Simulation summary

Compound; Space group; Method; Result
monoclinic Ti3Nb2Mo; P21/m; r2SCAN; "⟨V_Bader⟩(Ti) 12.2 Å³; ⟨V_Bader⟩(Nb) 20.4 Å³; ⟨V_Bader⟩(Mo) 24.4 Å³"
tetragonal Ca2Zn3Ga5; P-4m2; r2SCAN; "⟨V_Bader⟩(Ca) 14.5 Å³; ⟨V_Bader⟩(Zn) 19.0 Å³; ⟨V_Bader⟩(Ga) 20.8 Å³"
trigonal CsK2Sc(PO4)2; P-3m1; r2SCAN; "⟨V_Bader⟩(Cs) 31.6 Å³; ⟨V_Bader⟩(K) 18.1 Å³; ⟨V_Bader⟩(Sc) 8.3 Å³; ⟨V_Bader⟩(P) 2.7 Å³; ⟨V_Bader⟩(O) 15.6 Å³"
cubic MgGaBi; F-43m; r2SCAN+rVV10; "⟨V_Bader⟩(Mg) 7.1 Å³; ⟨V_Bader⟩(Ga) 27.8 Å³; ⟨V_Bader⟩(Bi) 44.0 Å³"
tetragonal Ho2Pd2Pb; P4/mbm; r2SCAN; "⟨V_Bader⟩(Ho) 16.3 Å³; ⟨V_Bader⟩(Pd) 23.6 Å³; ⟨V_Bader⟩(Pb) 29.8 Å³"
tetragonal SrRhPdSb2; P4/nmm; r2SCAN; "⟨V_Bader⟩(Sr) 19.2 Å³; ⟨V_Bader⟩(Rh) 21.9 Å³; ⟨V_Bader⟩(Pd) 22.8 Å³; ⟨V_Bader⟩(Sb) 25.1 Å³"
cubic YMgZnIn; F-43m; r2SCAN; "⟨V_Bader⟩(Y) 17.4 Å³; ⟨V_Bader⟩(Mg) 7.1 Å³; ⟨V_Bader⟩(Zn) 27.3 Å³; ⟨V_Bader⟩(In) 36.4 Å³"
orthorhombic NiRuIr4; Pmmm; r2SCAN; "⟨V_Bader⟩(Ni) 9.8 Å³; ⟨V_Bader⟩(Ru) 12.5 Å³; ⟨V_Bader⟩(Ir) 14.7 Å³"
monoclinic MnPS3; C2/m; r2SCAN+rVV10; "⟨V_Bader⟩(Mn) 11.6 Å³; ⟨V_Bader⟩(P) 10.7 Å³; ⟨V_Bader⟩(S) 26.6 Å³"
tetragonal CaIr4B4; P42/n; r2SCAN; "⟨V_Bader⟩(Ca) 12.7 Å³; ⟨V_Bader⟩(Ir) 17.9 Å³; ⟨V_Bader⟩(B) 7.5 Å³"
Ni7Zn3; C2/m; r2SCAN; "⟨V_Bader⟩(Ni) 11.3 Å³; ⟨V_Bader⟩(Zn) 10.7 Å³"
orthorhombic BaHf2F11; Ibam; r2SCAN; "⟨V_Bader⟩(Ba) 24.4 Å³; ⟨V_Bader⟩(Hf) 9.7 Å³; ⟨V_Bader⟩(F) 15.8 Å³"